Calculated properties

Crystal & Symmetry & Functional & Re(ε) at 633 nm & Imaginary part of the dielectric constant at a wavelength of 633 nm \\
\hline
Pd3PrS4 & #223 & r²SCAN & 7.4 & 15 \\
SnCa5 & #65 & r²SCAN & -3.3 & 11 \\
Au5MgCa & #119 & r²SCAN & -12 & 17 \\
Y2Ru2Zn3 & C2/m & r²SCAN & 0.18 & 20 \\